formula, space group, case, functional, remark, result, expt.
rock-salt silver chloride (110) surface, -, d_slab = 9.6 Å, PBE, -, ionization energy 5.4 eV, AgCl (Fm-3m): ionisation energy = 7.55 eV (UPS)
HfGe2 (hafnium digermanide), "Cmcm, No. 63", "Ge-site Bi (BiGe) (6-fold site), dopant: Bi, 25%", PBEsol, -, density of states within about 0.4 eV of the Fermi level 0.459 states/eV per atom, -
Na3Li3Bi2, P-6m2, "(11-20) surface, 7.8 Å film", PBE, -, surface energy 0.3 J/m2, -
AuAlSe2, "Pmn2_1, No. 31", "2D sheet, 1-layer", PBE+D3(BJ), -, mean distance to the nearest neighbour 2.444 Å; height between the outermost atoms 3.321 Å; lattice constant a 3.896 Å; lattice constant b 4.336 Å, -
Ag3In2BiO6, C2/m, -, SevenNet-0 (machine-learned potential), -, bulk modulus 93 GPa, -
Zn5CdSe3Te3, "P31m, No. 157", -, Stillinger-Weber (force field), -, volume 26 Å³/atom, -
NiMn (10-10) surface, "R-3m, No. 166", d_slab = 7.7 Å, r2SCAN, doubtful, work function 4.6 eV, -
Rb2Sn2O3, R-3m, -, PBEsol, doubtful, mean electronic relative permittivity 5.247; long-wavelength refractive index (mean over directions) 2.291, -
NbWS4, P-6m2, "neutral Nb-on-W antisite, 24-atom cell, from the pure elements", r2SCAN+D3(BJ), doubtful: it includes the strain energy of another functional's geometry, formation energy -0.9 eV, -
InGaO3 (0001) surface, "R-3, No. 148", d_slab = 9.4 Å, HSE06@PBE, -, ionization energy 7.7 eV, -
Te (tellurium), "C2, No. 5", "ε_biaxial = -2%, strain plane (11-20)", PBE+D3, doubtful, calculated gap between filled and empty levels 0.065 eV, -
Ga4Al3As7, "P1, No. 1", "As-site Si (SiAs) (site 6 of 7), 1 in every 14 substituted", LDA, -, lattice constant a 3.955 Å; lattice constant b 6.913 Å; lattice constant c 12.02 Å; mean distance from the doped site to its 4 nearest neighbours 2.413 Å; change in volume per atom 0.069 %, -